formula	symmetry	functional	V/N [Å3/atom]
Mg2CuAl	P6_3/mmc, no. 194	EAM (force field)	19.2
Sn3PbO8	Pm, no. 6	r2SCAN	12.1